Formula & Case & Theory & Remark & Ta 4f core-level binding energy shift relative to substitutional Ta on the Mo site in charge state -1 [eV] \\
\hline
2H-MoS$_2$ & complex formed by S-site F and Mo-site Ta, 2H polytype, at the measured lattice, charge 0, atom: Ta with 1 F at 2.19 Å and 5 S at 2.41 to 2.43 Å, part of the defect & PBEsol ΔSCF on r²SCAN geometries & such values missed their lab check, which had only other elements; the frozen core may make Ta's shifts 10 to 20% too large & 0.80 \\